Simulation summary

We ran HSE06+D3 on C₂N₂S in Cmce and found that its calculated smallest direct gap is 5.196 eV and its optical transition energy (median) is 9.375 eV.